DFT results

At the PBEsol level, Sb4Te4Se3S (P1) shows an isotropic shear modulus μ (Hill approximation) of 11.36 GPa, an E_Hill of 28.96 GPa, a highest zone-center phonon frequency of the computed cell of 297.4 cm^-1, an enthalpy of mixing ΔH_mix from the C2/m end members SbTeSe and SbTeS of 1.989 meV atom⁻¹, a Poisson's ratio from the Hill-averaged bulk and shear moduli of 0.275 and a longitudinal acoustic velocity (polycrystalline average) of 2.456 km/s. At the PBEsol level, CeIr (No. 194) (remark: without LO-TO splitting) shows a highest phonon wavenumber at q = 0 (without LO–TO splitting) of 171 cm^-1. According to rVV10, W2OF8 (No. 12) (+2.4% biaxial strain in the (001) plane) has a DOS near EF (about ±0.4 eV) of 0.491 states/eV per atom, a strain energy of 1.175 meV atom⁻¹ and a mean biaxial stress (tension positive) of 0.479 GPa. According to PBEsol, LuMoO4F (P-1) has an enthalpy of formation of -2.82 eV per atom. At the PBEsol+DMFT level, HfNiZn2 (No. 216) shows a largest persistent d-electron local moment in the paramagnet of 0.064 Bohr magnetons, a maximum instantaneous local moment of a d shell of 0.999 Bohr magnetons and a quasiparticle mass renormalisation of 1.128. According to r2SCAN, In2Ga3As4Sb (R3m) (+2% biaxial strain in the (0001) plane) (remark: without LO-TO splitting) has a highest phonon wavenumber at q = 0 (without LO–TO splitting) of 251 cm^-1. According to rSCAN, K2AuH (R-3m) (remark: doubtful: it includes the strain energy of another functional's geometry) has an enthalpy of formation of -0.22 eV per atom. At the HISS level, CsZnBiF6 (No. 149) shows a computed direct gap Eg,dir of 6.736 eV, an isotropic shear modulus μ (Hill approximation) of 7.04 GPa, an E_Hill of 19.42 GPa, a C11 of 50.99 GPa, a C12 of 41.42 GPa and a C13 of 15.44 GPa.